{"formula": "clean (110)-oriented NiAl surface", "case": "surface Ni atom (bonded to H, 6 Al and 4 Ni, and to Si of the adsorbate; level with the adsorbate-free surface's top heavy atom; one of 2 alike) beside intact adsorbed SiH3(NEt2), coverage = 1.08/nm2", "xc": "r2SCAN+rVV10", "bond length Ni-H [Å]": 1.53, "shortest bond length Ni-Al [Å]": 2.50, "longest bond length Ni-Al [Å]": 2.63, "shortest bond length Ni-Ni [Å]": 2.84, "longest bond length Ni-Ni [Å]": 2.92, "bond length Ni-Si (to the adsorbate) [Å]": 2.26}